Simulation summary

PBEsol run on Ir3Ru2Zn in P4/mmm, tetragonal, (1 1 0) surface, film 3.8 angstroms in thickness finished: work function φ = 5.24 eV